Computed values

Within GGA-PBEsol, BiMn2SbSe4I2 [Cm] is found to have a mean distance from Sb to its 5 nearest neighbours of 2.858 Å and a mean distance from Bi to its 5 nearest neighbours of 2.926 Å.
Within GGA-PBE, TaSbNbAsO10 [Amm2] is found to have a mean distance from Sb to its 5 nearest neighbours of 1.954 Å.